Computed values

GGA-PBEsol predicts that CaO in the rock-salt structure with Be occupying 2 of the 16 Ca sites in the cell (one special quasirandom structure, stress-free) (remark: not checked against measurements) has an E − [0.875 E(rs-CaO) + 0.125 E(wz-BeO)] of 201.1 meV per formula unit.